Simulation summary

crystal; space group; theory; result
Pt2BiO4; I41/a, #88; r2SCAN; formation energy per atom -0.86 eV/atom
ReIn6O12; R-3, #148; HSE06; total magnetic moment per atom 0.00 Bohr magnetons per atom
GaNi6Co (10-11); P-6m2, #187; PBEsol; surface energy per unit area 2.31 J/m2
PdTe4; Pmna, #53; r²SCAN+rVV10; "shear modulus G 11 GPa; elastic modulus 31 GPa"
Ga7Fe21O40; P1, #1; r²SCAN+U; formation energy per atom -1.77 eV/atom
CoTa3B3; Cmcm, #63; r2SCAN; formation energy per atom -0.76 eV/atom
Ni18O19H2; R-3m, #166; r²SCAN+U+rVV10; "shear modulus G 95 GPa; elastic modulus 242 GPa"
alpha-selenium(IV) oxide; -; HSE06; calculated electronic band gap 5.07 eV